First-principles data

RPBE gives GB diffusion of N in the Σ5 (310)[001] symmetric tilt GB of fcc Cu (remark: the same calculation in r2SCAN missed its lab check) an energy of the substitutional N above the most stable state of N there of 0.79 eV and an energy of the interstitial N above the most stable state of N there of 0.00 eV.